Simulation summary

formula; space group; functional; result
MnPt₂Au₆; C2/m; r²SCAN; "plasma frequency 4.83 eV; RMS Fermi velocity 6.90 ×10⁵ m/s; resistivity–mean free path product (ρλ) 16.0 ×10⁻¹⁶ Ω m²; lowest Drude plasma frequency 4.46 eV; highest plasma frequency ω_p in any direction 5.24 eV; product of resistivity and electron mean free path along the most favourable axis 14.1 ×10⁻¹⁶ Ω m²"
Mo₂Ni₅Pt₅; C2/m; r²SCAN; "plasma frequency 2.48 eV; RMS Fermi velocity 1.94 ×10⁵ m/s; resistivity–mean free path product (ρλ) 17.6 ×10⁻¹⁶ Ω m²; lowest Drude plasma frequency 2.19 eV; highest plasma frequency ω_p in any direction 2.64 eV; product of resistivity and electron mean free path along the most favourable axis 15.9 ×10⁻¹⁶ Ω m²"
Ca₂MgAl₂; Immm; r²SCAN; "plasma frequency 4.36 eV; RMS Fermi velocity 6.09 ×10⁵ m/s; resistivity–mean free path product (ρλ) 17.0 ×10⁻¹⁶ Ω m²; lowest Drude plasma frequency 3.11 eV; highest plasma frequency ω_p in any direction 5.48 eV; product of resistivity and electron mean free path along the most favourable axis 11.6 ×10⁻¹⁶ Ω m²"
Zr2AgGa; Fm-3m; r²SCAN; "plasma frequency 1.42 eV; RMS Fermi velocity 2.68 ×10⁵ m/s; resistivity–mean free path product (ρλ) 71.3 ×10⁻¹⁶ Ω m²"
Hf₂Co₂Si; Cmmm; r²SCAN; "plasma frequency 2.95 eV; RMS Fermi velocity 2.66 ×10⁵ m/s; resistivity–mean free path product (ρλ) 17.7 ×10⁻¹⁶ Ω m²; lowest Drude plasma frequency 2.29 eV; highest plasma frequency ω_p in any direction 3.34 eV; product of resistivity and electron mean free path along the most favourable axis 14.4 ×10⁻¹⁶ Ω m²"
MnPd6Zn; P4/mmm; r²SCAN; "plasma frequency 3.98 eV; RMS Fermi velocity 3.20 ×10⁵ m/s; resistivity–mean free path product (ρλ) 12.2 ×10⁻¹⁶ Ω m²; lowest Drude plasma frequency 3.57 eV; highest plasma frequency ω_p in any direction 4.17 eV; product of resistivity and electron mean free path along the most favourable axis 11.1 ×10⁻¹⁶ Ω m²"
Sc₆C₂O₂N; C2/m; r²SCAN; "plasma frequency 2.84 eV; RMS Fermi velocity 4.23 ×10⁵ m/s; resistivity–mean free path product (ρλ) 26.9 ×10⁻¹⁶ Ω m²; lowest Drude plasma frequency 2.61 eV; highest plasma frequency ω_p in any direction 3.02 eV; product of resistivity and electron mean free path along the most favourable axis 23.6 ×10⁻¹⁶ Ω m²"
MnFe₂Ni₉; P4/mmm; r²SCAN; "plasma frequency 6.07 eV; RMS Fermi velocity 5.81 ×10⁵ m/s; resistivity–mean free path product (ρλ) 9.86 ×10⁻¹⁶ Ω m²; lowest Drude plasma frequency 6.03 eV; highest plasma frequency ω_p in any direction 6.09 eV; product of resistivity and electron mean free path along the most favourable axis 9.62 ×10⁻¹⁶ Ω m²"
NpMn₂Ge₂; I4/mmm; r²SCAN; "plasma frequency 1.63 eV; RMS Fermi velocity 2.60 ×10⁵ m/s; resistivity–mean free path product (ρλ) 51.7 ×10⁻¹⁶ Ω m²; lowest Drude plasma frequency 1.52 eV; highest plasma frequency ω_p in any direction 1.84 eV; product of resistivity and electron mean free path along the most favourable axis 41.6 ×10⁻¹⁶ Ω m²"
Sc₃TiPt₁₂; P4/mmm; r²SCAN; "plasma frequency 3.97 eV; RMS Fermi velocity 3.93 ×10⁵ m/s; resistivity–mean free path product (ρλ) 14.1 ×10⁻¹⁶ Ω m²; lowest Drude plasma frequency 3.68 eV; highest plasma frequency ω_p in any direction 4.10 eV; product of resistivity and electron mean free path along the most favourable axis 13.1 ×10⁻¹⁶ Ω m²"
La₇PtCl₁₂; R3̄; r2SCAN+rVV10; "plasma frequency 1.07 eV; RMS Fermi velocity 2.73 ×10⁵ m/s; resistivity–mean free path product (ρλ) 122 ×10⁻¹⁶ Ω m²; lowest Drude plasma frequency 0.24 eV; highest plasma frequency ω_p in any direction 1.82 eV; product of resistivity and electron mean free path along the most favourable axis 42.7 ×10⁻¹⁶ Ω m²"
BaRhGe₃; I4mm; r²SCAN; "plasma frequency 3.96 eV; RMS Fermi velocity 6.07 ×10⁵ m/s; resistivity–mean free path product (ρλ) 20.3 ×10⁻¹⁶ Ω m²; lowest Drude plasma frequency 3.81 eV; highest plasma frequency ω_p in any direction 4.25 eV; product of resistivity and electron mean free path along the most favourable axis 16.6 ×10⁻¹⁶ Ω m²"